- gaseous SbH(SiMe3), name: hydrido(trimethylsilyl)antimony: ωB97M-V//ωB97X-D3(BJ) (remark: not checked against measurements) adiabatic electron affinity 1.54 eV